Computed values

Formula & Space group & System & Theory & Volume per atom [Å³ per atom] \\
\hline
Cs2PtF4Cl2 & I4/mmm & -1% uniaxial strain along [001] & r²SCAN+SOC & 23 \\